Sc2Y2As2BiSb [Pm, monoclinic] was studied in PET-OMat-S (machine-learned potential), where its mixing energy relative to ScYAsSb and ScYAsBi in the R3m structure equals 1.803 meV/atom.